the gas-phase reaction Lu(OH)3 → Lu(OH)2 + OH was studied in PBE0-D3(BJ), where its d(Lu-O) to the leaving ligand in the reactant equals 1.988 Å, its total WMBO to the leaving ligand equals 0.94, its relaxed force constant of the dissociating bond equals 328 N/m, its net charge on the dissociating ligand in the undissociated reactant from Bader analysis equals -0.76 e and its electronic dissociation energy to unrelaxed fragments equals 493 kJ mol⁻¹.